Computed values

Calculations on Cu<sub>2</sub>Mg<sub>2</sub>Cd (I4/mmm) with MS2 (remark: doubtful: it includes the strain energy of another functional's geometry) yield a ΔE<sub>f</sub> of 0.22 eV per atom.
With DFT (PBEsol), we obtain for TlLiRbSb (R3m) a ΔE<sub>f</sub> of -0.38 eV per atom.
Calculations on Ru<sub>3</sub>As<sub>2</sub> (P-3m1) with MACE-MPA-0 (machine-learned potential) yield a ΔE<sub>f</sub> of -0.07 eV per atom.
Calculations on ScInAl2N4 (C2/m) with DFT (PBEsol) yield a ΔE<sub>f</sub> of -1.04 eV per atom.
Calculations on GaAl<sub>2</sub>SrGe (Imm2) with PET-MAD-S 1.6 (machine-learned potential) yield a ΔE<sub>f</sub> of -0.35 eV per atom.
With MACE-MPA-0 (machine-learned potential), we obtain for TaAu (P4/nmm) a ΔE<sub>f</sub> of -0.08 eV per atom.
With r2SCAN meta-GGA, we obtain for Ag<sub>2</sub>CaSiS<sub>4</sub> (I222) a ΔE<sub>f</sub> of -0.97 eV per atom.
Calculations on AuPbSnI<sub>7</sub> (P1) with MACE-MPA-0+D3(BJ) (machine-learned potential) yield a ΔE<sub>f</sub> of -0.68 eV per atom.